{"compound": "amorphous Sn0.7Ta0.3O2.15 in contact with gallium nitride", "method": "r²SCAN with hybrid band edges", "remark": "a learned potential made the glass", "barrier height for holes going from GaN to Sn0.7Ta0.3O2.15 [eV]": 1.304}
{"compound": "amorphous Hf0.8Zn0.2O1.8 on GaN", "method": "r²SCAN with hybrid band edges", "remark": "a learned potential made the glass", "barrier height for holes going from GaN to Hf0.8Zn0.2O1.8 [eV]": 0.927}
{"compound": "amorphous hafnium oxide–Ru3Co interface", "method": "r²SCAN with HSE06 band edges", "remark": "a learned potential made the glass; doubtful", "p-type barrier height [eV]": 3.414}
{"compound": "amorphous zirconia–crystalline ReTa interface, with 4.5 interfacial O atoms per nm²", "method": "r²SCAN with HSE06 band edges", "remark": "a learned potential made the glass; doubtful", "p-type barrier height [eV]": 3.748}
{"compound": "crystalline IrOs on amorphous Al2O3", "method": "r²SCAN with HSE06 band edges", "remark": "a learned potential made the glass; doubtful", "p-type barrier height [eV]": 3.448}
{"compound": "amorphous hafnium silicate–PtRu interface", "method": "r²SCAN with HSE06 band edges", "remark": "a learned potential made the glass; doubtful", "p-type barrier height [eV]": 3.63}
{"compound": "amorphous Zn0.6Ti0.4O1.02N0.25 in contact with 4H-SiC", "method": "r²SCAN with hybrid band edges", "remark": "a learned potential made the glass", "barrier height for holes going from 4H-SiC to Zn0.6Ti0.4O1.02N0.25 [eV]": 1.354}
{"compound": "amorphous Si0.9La0.1O1.42N0.35 in contact with 4H-SiC", "method": "r²SCAN with hybrid band edges", "remark": "a learned potential made the glass", "barrier height for holes going from 4H-SiC to Si0.9La0.1O1.42N0.35 [eV]": 1.489}